HSE06 on r2SCAN geometries predicts that an O atom (neighbours In at 2.07 Å (which has 6 O), In at 2.07 Å (4 O), In at 2.17 Å (6 O); 3.09 Å from the defect) at an O vacancy (charge +1; the missing O was bonded to 1 In, 1 Ga and 2 Zn; nearest metals Ga at 1.9 Å, In at 2.2 Å, Zn at 2.4 Å, Zn at 2.6 Å and Ga at 3.4 Å) in amorphous InGaZnO₄ quenched at 270 K/ps (remark: a learned potential made the glass; this form is never the stable one in HSE06) has a net s spin on the atom (in its PAW sphere) of 0.004 electrons and a net p spin on the atom (in its PAW sphere) of 0.042 electrons.